Formula & System & Method & Remark & Result \\
\hline
hydrogenated a-SiCN containing 21 atom % H (Si$_{46}$N$_{32}$C$_{26}$H$_{28}$ supercell) & reaction Si-H + NH3 → Si-NH2 + H2 of one molecule with one Si-H bond, at one 1.47 Å bond picked as typical, with the attacked Si bonded to 1 H, 2 N and 1 C, and the leaving H to 1 Si & PBE0-D3(BJ) on r²SCAN+rVV10 geometries & the glass is a bond-switching model; this glass's gap and easiest reactions may be those of defects; the highest of 2 saddles & calculated HOMO–LUMO gap of the transition-state cell at Γ 4.29 eV \\
HfAl$_{2}$O$_{5}$ with an amorphous structure & reaction Hf-O + H2O → Hf-OH + H-O of one molecule with one Hf-O bond, at one 2.07 Å bond picked for a low transition state, with the attacked Hf bonded to 7 O, and the leaving O to 2 Al and 1 Hf at angles of 103° and 104° to the bond & PBE0-D3(BJ) on r²SCAN+rVV10 geometries & a learned potential made the glass & calculated E$_{LUMO}$ − E$_{HOMO}$ at Γ for the starting cell without the molecule 6.57 eV; calculated cell bandgap at the Γ point with the molecule adjacent, prior to reaction 6.70 eV \\
borophosphosilicate glass with three B and two P to 14 Si (modelled as Si28B6P4O75) & reaction Si-O + HF → Si-F + H-O of one molecule with one Si-O bond, at one 1.61 Å bond picked as typical, with the attacked Si bonded to 4 O, and the leaving O to 2 Si at an angle of 137° to the bond & PBE0-D3(BJ) on r²SCAN+rVV10 geometries & the glass is a bond-switching model; the highest of 2 saddles & calculated HOMO–LUMO gap of the transition-state cell at Γ 7.70 eV \\
FSG (SiOF) with 7 at.% F (modeled as Si$_{36}$F$_{8}$O$_{68}$) & reaction Si-O + HCl → Si-Cl + H-O of one molecule with one Si-O bond, at one 1.62 Å bond picked as typical, with the attacked Si bonded to 4 O, and the leaving O to 2 Si at an angle of 142° to the bond & PBE0-D3(BJ) on r²SCAN+rVV10 geometries & the glass is a bond-switching model; the highest of 2 saddles & calculated HOMO–LUMO gap of the transition-state cell at Γ 7.25 eV \\